Computed values

chlorinated monoclinic HfO2(-111), with 9.2 Cl per nm², reaction Hf(C2H5)3* + Cl* → Hf vacancy + HfCl(C2H5)3(g) at a top Hf atom (originally bonded to 4 O and 3 Cl), 1.31 nm² cell; r²SCAN+rVV10 (remark: not checked against measurements; includes the strain of a crowded layer; may include a rearrangement of the surface); desorption energy of the volatile etch product 1.61 eV
low-density amorphous InGaZnO4 (4.75 g/cm³) with one O atom replaced by N, host O site with Ga/Zn/In/In neighbours originally at 1.88/2.01/2.26/2.45 Å, E_F at CB minimum, w.r.t. ½N2 and ½O2; DD-PBE0 (remark: a learned potential made the glass; not checked against measurements, and a related check on crystals missed; one site in one model); formation energy at charge +1 5.50 eV; formation energy at charge -1 2.83 eV
gas-phase reaction SnMe3(Me-amd) → SnMe3 + Me-amd, Me-amd: N,N'-dimethylacetamidinato; a collision-limit estimate on PBE0-D3(BJ) (remark: not checked against measurements); upper-bound log10 k(p→∞) at 200 °C, with k in s⁻¹ -12.4; upper-bound log10 k(p→∞) at 300 °C, with k in s⁻¹ -6.8; upper-bound log10 k(p→∞) at 400 °C, with k in s⁻¹ -2.9
Y(MeCp)3 adsorbed on α-cristobalite SiO2(101) with 4.9 single silanols per nm², non-dissociative adsorption, θ = 0.61 nm⁻²; ωB97M-V//r²SCAN+rVV10 (remark: the same calculation in r2SCAN+rVV10 missed its lab check); E_ads (negative for stable adsorption) -1.56 eV
V_O defect in amorphous In-Ga oxide, In/Ga = 3/1, model 3 (180 atoms/cell); HSE06 (relaxed in HSE06) + transition-state theory with r²SCAN prefactors (remark: a learned potential made the glass; not checked against measurements); log10 of the defect diffusion coefficient in cm²/s at 200 °C, with the Fermi level at the CBM and trapping at charge 0 -14.8; log10 of the defect diffusion coefficient in cm²/s at 300 °C, with the Fermi level at the CBM and trapping at charge 0 -12.4
cubic RuAl in #221, Cl_i, lowest-energy site, Cl coordinated by 2 Al and 4 Ru; r2SCAN; net Bader charge of chlorine -1.03 e; volume of the Cl atom's Bader basin 13.3 Å3
Ru(0001) surface alloy with 25 at.% Co in the outermost layer; RPBE (remark: the added element's arrangement is assumed); work function φ 4.72 eV
CF3C(O)2CHC(O)CF(O)O(ads) → CF3C(O)2CHC(O)CFO(ads) + O(ads) on the Cu(111) surface; harmonic transition-state theory on RPBE//rev-vdW-DF2; log10 k_fwd (s⁻¹) at 200 °C 11.3; log10 k_fwd (s⁻¹) at 300 °C 11.6; log10 k_fwd (s⁻¹) at 400 °C 11.8; common logarithm of the rate constant of the back reaction in s⁻¹ per site, at 300 °C and unit coverages 3.1
the reaction SiCl2SiCl3* → SiCl3* + SiCl2* on Si-terminated NbSi2(10-12); rev-vdW-DF2 (remark: not checked against measurements); surface reaction energy ΔE, each adsorbate in its own cell -0.38 eV
gas-phase dissociative electron attachment e⁻ + MoOCl(OiPr) → MoOCl⁻ + OiPr; PBE0-D3(BJ)//ωB97X-D3(BJ) (remark: not checked against measurements; a ground state's spin is unsure); minimum energy thermochemically required for the reaction at 0 K 2.80 eV
amorphous MoO3 with 4.1 OH/nm² (model of the native oxide on Mo), reaction O-H* + Mo(NMe2)4 → O-Mo(NMe2)3* + HNMe2 (Mo(NMe2)4 = tetrakis(dimethylamido)molybdenum), surface cell area 1.46 nm²; rev-vdW-DF2//r²SCAN+rVV10 (remark: r2SCAN+rVV10 missed its lab check on barriers; a higher saddle may lie on the way; a structure isn't fully relaxed; an unconfirmed saddle; one patch of a glass that a learned potential made); activation barrier from the adsorbed state 0.79 eV; transition-state energy relative to the separated reactants -2.37 eV
C2* → 2 C* on the Si-terminated NiSi2(111) surface; harmonic transition-state theory on optB88-vdW//rev-vdW-DF2 (remark: the same calculation in rev-vdW-DF2 missed its lab check on barriers; the surface itself rearranges; a much lower path may exist); log10 k_fwd (s⁻¹) at 200 °C -15.4; log10 k_fwd (s⁻¹) at 300 °C -10.5; log10 k_fwd (s⁻¹) at 400 °C -7.0; common logarithm of the rate constant of the back reaction in s⁻¹ per site, at 300 °C and unit coverages 4.2
bulk MnCl2 in R-3m, etch reaction MnCl2(s) + 2 Hacac(g) → Mn(acac)2(g) + 2 HCl(g); ωB97M-V//r²SCAN+rVV10 (remark: only r2SCAN+rVV10 has a lab check's verdict); overall reaction energy per atom removed 2.17 eV
gas-phase reaction Rh(allyl)3 + NH3 → Rh(allyl)2(NH2) + propene; ωB97M(2)//PBE0-D3(BJ) (remark: not checked against measurements; the barrier from the reactants' complex may be much higher); enthalpy of activation at 298 K (one step, relative to separated reactants) 156.2 kJ mol⁻¹
diamond cubic Si, Ti_i, charge +2, spin 1, about C3v symmetry, nucleus: Si with 4 Si at 2.35 to 2.36 Å, 5.95 Å from the atom with the most spin, mean of 3 alike; HSE06; spin-up minus spin-down electron count in the atom's Voronoi cell 0.003 electrons; N_s↑ − N_s↓ in the atom's PAW sphere 0.001 electrons; l = 1 component of the spin population in the atom's PAW sphere 0.001 electrons
Cu2O(100) with 5.6 bridging OH per nm² (a model of copper's native oxide), reaction Hf(NMe2)4 → Hf(NMe2)3* + NMe2* (Hf(NMe2)4 = tetrakis(dimethylamido)hafnium) at a full inhibitor layer of ethanol (bound by EtOH + OH* → C2H5O* + H2O; 5.6 per nm²), less one molecule per cell,, 1.43 nm² cell; r²SCAN+rVV10 (remark: not checked against measurements; an unconfirmed saddle); transition-state energy relative to the separated reactants 1.23 eV; activation barrier from the adsorbed state 1.91 eV
CaF2 in Fm-3m, Cu on Ca's site; r2SCAN (remark: this charge state isn't settled); nearest-neighbor Cu-F distance (charge state +3) 1.87 Å; off-center displacement of Cu (charge state +3) 0.44 Å; nearest-neighbor Cu-F distance (charge state +2) 1.91 Å; off-center displacement of Cu (charge state +2) 0.48 Å; nearest-neighbor Cu-F distance (charge state +1) 1.97 Å; off-center displacement of Cu (charge state +1) 0.01 Å
clean tungsten (110) surface, reaction Hf(NMe2)4 → C8H23HfN4* + H* (by C-H scission; Hf(NMe2)4 = tetrakis(dimethylamido)hafnium) at a full inhibitor layer of methoxytrimethylsilane (bound by SiMe3(OMe) → SiC4H11O* + ½ H2; 2.7 per nm²), surface cell area 1.48 nm²; rev-vdW-DF2//r²SCAN+rVV10 (remark: not checked against measurements); reaction energy from the separated reactants to the adsorbed products 0.47 eV
BCl3 adsorbed on the hydroxylated bixbyite Y2O3 (111) surface (3.1 bridging OH nm⁻²), non-dissociative adsorption, θ = 0.52 nm⁻²; r²SCAN+rVV10; E_def,surf 1.02 eV; distortion energy of the adsorbate, E_dist,ads 2.72 eV; interaction energy of the deformed adsorbate and surface -7.27 eV; nonlocal vdW term of the adsorption energy -0.37 eV; change in zero-point vibrational energy on adsorption 0.02 eV; highest-frequency harmonic mode of the adsorbate 1166 cm⁻¹
β-Si3N4 in #176, V_Si, charge 0, spin 1, about Cs symmetry, nucleus: Si with 4 N at 1.71 to 1.74 Å, 1.71 Å from the atom with the most spin, mean of 2 alike; DD-PBE0 on HSE06 geometries; spin-up minus spin-down electron count in the atom's Voronoi cell 0.006 electrons
rearranged form of bare C54-TiSi2(001), after adsorbing 3.8 Cl per nm², reaction 1/2 Cl2(g) → Cl(surface), 1.57 nm² cell; r²SCAN+rVV10 (remark: not checked against measurements; a rebuilt layer, which a real surface needn't reach); average reaction energy from zero to this coverage -2.79 eV; incremental reaction energy, averaged from 0.6 per nm² up to this coverage -2.76 eV
phosphorus-doped oxide (PSG) with 1 P per 8 Si (Si32P4O74 cell), reaction Si-O + HF → Si-F + H-O of one molecule with one Si-O bond, for one 1.6 Å Si–O bond chosen for its low-energy transition state, attacked Si coordinated by 4 O, leaving O by 2 Si, Si–O–Si angle 147°; r²SCAN+rVV10 (remark: this method missed its lab check on reaction energies; the glass is a bond-switching model; the molecule splits at another bond first); reaction Gibbs energy at 25 °C and 1 bar partial pressure of each gas 0.52 eV; reaction Gibbs energy at 400 °C and 1 bar partial pressure of each gas 1.11 eV; reaction Gibbs energy at 900 °C and 1 bar partial pressure of each gas 1.87 eV
disordered RuO2 on Ru(0001) with an OH density of 3.8 nm⁻² (ruthenium native-oxide model), reaction Ru(tmm)(CO)3 → Ru(tmm)(CO)2* + CO (Ru(tmm)(CO)3 = tricarbonyl(trimethylenemethane)ruthenium) at a full inhibitor layer of aniline (bound by aniline + OH* → C6H6N* + H2O; 3.8 per nm²), surface cell area 1.57 nm²; optB88-vdW//r²SCAN+rVV10 (remark: not checked against measurements; from a constrained structure, not a true saddle; its electronic state is in doubt; one patch of a glass that a learned potential made); transition-state energy relative to the separated reactants 3.40 eV; activation barrier from the adsorbed state 4.06 eV; increase in TS energy caused by the inhibitor, relative to the uninhibited surface, each at its best site 3.11 eV
zincblende AlSb, Ge_Al, +1 charge state, 1 × 10²⁰ defects per cm³, excluding phonon scattering by free carriers; r²SCAN + T-matrix and Boltzmann transport (remark: this method missed its lab check on dopants that give free carriers; the defect's scattering is probably a little low); mean defect scattering rate of 0.5 THz phonons 0.013 ns⁻¹; mean defect scattering rate of 1 THz phonons 0.29 ns⁻¹; mean defect scattering rate of 1.5 THz phonons 3.0 ns⁻¹; mean defect scattering rate of 2 THz phonons 17 ns⁻¹; mean defect scattering rate of 3 THz phonons 13 ns⁻¹
hexagonal LaNiIn in #189, geometry optimized at the r²SCAN level; r²SCAN with spin–orbit coupling + Boltzmann transport with a constant relaxation time (remark: the same calculation in r2SCAN missed its lab check on Hall coefficients for a constant mean free path; so anisotropic that a polycrystal's value can lie far from the mean); ordinary low-field Hall coefficient R_H for B ∥ a at 295 K (negative for electrons) 3.61 ×10⁻¹⁰ m³/C; normal Hall coefficient at 295 K in a weak magnetic field parallel to c (negative for n-type conduction) 7.70 ×10⁻¹⁰ m³/C; ordinary Hall coefficient R_0 in the weak-field limit at 295 K, averaged over directions (negative for electron-like carriers) 4.97 ×10⁻¹⁰ m³/C
isomerization of cyclic CCCHCHCH(ads) to CCHCHCHC(ads) over Al/Ni-terminated NiAl (110); optB88-vdW//rev-vdW-DF2 (remark: the same calculation in rev-vdW-DF2 missed its lab check); activation barrier relative to the adsorbed reactant 0.70 eV
aqueous-phase reaction of HF, aided by H3O⁺, with the silicon nitride model compound SiH(OH)2-NHSiH3 to break the Si–N bond, explicit solvation by 3 extra waters, 1 molar etchant in preassociated form, associative channel; r²SCAN-D4/SMD//B3LYP-D4 (remark: this method missed its lab check; ωB97M-V's Si-N barriers are far below those from measured etch rates); Gibbs free energy barrier at 25 °C (largest rise from the reactants or any preceding minimum) 26.8 kJ mol⁻¹; log10 of the reaction rate per bond in 1/s from the Eyring equation at 25 °C with the preassociated etchant complex at 1 M 8.1
tetragonal GeSi3 in #115, Re_Si, ordered alloy, 1c site with 4 Si nearest neighbors at an average distance of 2.36 Å; r2SCAN; nearest-neighbor Re-Si distance (charge state 0) 2.37 Å; off-center displacement of Re (charge state 0) 0.03 Å
Si0.5Ge0.5(100)-(2×1), with one H on each dimer atom, surface Si atom (bonded to Si and 2 Ge, and to O of the adsorbate; level with the adsorbate-free surface's top heavy atom) beside reacted acetylacetone (enol) (turned into C5H9O2 (with H from the slab, on Si)), coverage 0.82 per nm²; PBEsol ΔSCF on r²SCAN+rVV10 geometries (remark: one random arrangement of the alloy; other products may be lower); Si 2p3/2 BE (vs. E_vac of the adsorbate-free surface, one-point calibration to experiment) 104.83 eV; Si 2p3/2 BE shift from the substrate signal 0.75 eV
gas-phase reaction Hf(CH3O)(MeCp)2(CH3) → Hf(cyclo[C(CH2)CHCHCHCH])(MeCp)(CH3) + CH3OH; optB88-vdW//PBE0-D3(BJ) (remark: not checked against measurements); enthalpy of reaction at 298 K 235.8 kJ mol⁻¹
an NbOI2-type monolayer of NbOBr2, at +1% biaxial strain, in a form with no polar shift, on the polar form's lattice; HSE06 on r²SCAN+rVV10 geometries (remark: not checked against measurements); energy difference ΔE (this structure minus the polar one) 135.39 meV per 8-atom cell
gaseous FeO2⁻, sextet, anion of: iron dioxide; ωB97M-V//ωB97X-D3(BJ) (remark: a ground state's spin is unsure); electronic spin-state splitting E_quartet − E_sextet 0.02 eV; electronic spin-splitting energy, E(S = 1/2) − E(S = 5/2) 0.24 eV